Computed values

- CuI in F-43m, in shear on (111) along [11-2], other stresses relaxed: r2SCAN meta-GGA min. Cu-I distance at max. stress (neighbors defined at zero strain) 2.59 Å, length of the longest original Cu–I bond at the stress maximum 2.77 Å